DFT results

Within DFT-HSE06, C16H12N2S2 (No. 11) is found to have a computed least direct gap of 2.46 eV and a computed band gap with spin-orbit coupling of 2.46 eV.
Within DFT-HSE06, wadeite-type Rb2TiSi3O9 is found to have a computed least direct gap of 5.10 eV and a computed band gap with spin-orbit coupling of 5.10 eV.
Within GW (G₀W₀@r²SCAN), ZnPdF5 (No. 15) is found to have a computed least direct gap of 2.40 eV, a quasiparticle weight at valence top of 0.65 and a quasiparticle weight at conduction bottom of 0.63.
Within DFT-HSE06, Cs2Ga6Ge3Te14 (No. 164) is found to have a computed least direct gap of 1.24 eV, a computed band gap with spin-orbit coupling of 0.98 eV and a computed least direct gap with spin-orbit coupling of 1.18 eV.